Computed values

PBEsol predicts that the band of the skeletal bend at Si bonded to C and three O (mixed with the skeletal bend at C bonded to two C and Si; skeletal bend at CH bonded to two C; one mode per cell) at the reacting site after the step O-H* + SiPh(OMe)3 → O-SiPh(OMe)2* + MeOH on α-cristobalite SiO2(101) with 4.9 single silanols per nm² (1.6 nm² cell) (remark: not checked against measurements; the product may have lower forms; rough, from few k-points) has an absolute IR intensity A per cell (E ∥ surface, both directions summed) of 17 km/mol.
detailed balance with unit sticking on optB88-vdW//rev-vdW-DF2 predicts that AlCl(ads) on CoAl(110) with Al/Co termination (remark: the same calculation in rev-vdW-DF2 missed its lab check on binding energies) has a log10(kd/s⁻¹) for desorption at 200 °C of -14.5, a log10(kd/s⁻¹) for desorption at 300 °C of -9.2 and a log10(kd/s⁻¹) for desorption at 400 °C of -5.6.
ωB97X-D3(BJ) gives gaseous Hf(OSi(OSiH3)3)I3 a net dipole moment of 1.00 D.
transition-state theory on RPBE with PBEsol's prefactor gives a lone Cu adatom on Cu(100) capped with one pseudomorphic Co monolayer (remark: not checked against measurements; the added element's arrangement is assumed; the prefactor is assumed, and may be tenfold off) a Γex per path for adatom exchange with a surface atom at 25 °C of 7.3e+06 s⁻¹, a Γex per path for adatom exchange with a surface atom at 100 °C of 1e+08 s⁻¹, a Γex per path for adatom exchange with a surface atom at 250 °C of 2e+09 s⁻¹ and a Γex per path for adatom exchange with a surface atom at 400 °C of 1.1e+10 s⁻¹.
PBE0-D3(BJ)//ωB97X-D3(BJ) gives the WF₄⁻ + S dissociation channel of electron attachment to an isolated WSF₄ molecule (remark: not checked against measurements) a thermodynamic threshold (T = 0 K) of 3.02 eV.
HISS predicts that the interstitial O₂ molecule in InGaZnO₄ (amorphous, low density, 5.53 g/cm³) (site beside a cavity, triplet O₂ when q = 0, no metal–O bond at either end) (remark: a learned potential made the glass; not checked against measurements, and a related check on crystals missed; one site in one model; includes a lasting rearrangement of the glass) has an E_CBM - E(0/2−) of 1.11 eV, an E_CBM - E(0/1−) of 1.59 eV and an E_CBM - E(1−/2−) of 0.63 eV.
r2SCAN gives Cl at the Mo/TaN coincidence phase boundary, (110) plane of Mo against the N-terminated (0001) plane of WC-type TaN (lowest-energy site, one solute atom per 1.05 nm², 15:14 surface unit cell match, twist angle 0.4°, TaN strain 1.4% and -0.7%) (remark: an idealized interface, with no sites tried inside the TaN) a distance from the Cl solute to the nearest Mo atom of 2.38 Å, a distance from the Cl solute to the nearest N atom of 2.62 Å, a Bader charge of the chlorine solute of -0.72 e and a Voronoi volume of the Cl solute of 15.0 Å^3.
HSE06 (partly with r²SCAN force constants) + T-matrix and Boltzmann transport predicts that Hᵢ in α-Al₂O₃ (defect charge -1, concentration 1e20 cm⁻³, carrier-phonon scattering not included) (remark: the same calculation in r2SCAN missed its lab check on dopants that give free carriers; the defect's scattering is probably a little low) has a mean phonon-defect scattering rate τ⁻¹ at a frequency of 2 THz of 0.77 ns⁻¹, a mean phonon-defect scattering rate τ⁻¹ at a frequency of 3 THz of 4.0 ns⁻¹, a mean phonon-defect scattering rate τ⁻¹ at a frequency of 4 THz of 13 ns⁻¹, a mean phonon-defect scattering rate τ⁻¹ at a frequency of 6 THz of 120 ns⁻¹, a mean phonon-defect scattering rate τ⁻¹ at a frequency of 8 THz of 120 ns⁻¹ and a mean phonon-defect scattering rate τ⁻¹ at a frequency of 12 THz of 140 ns⁻¹.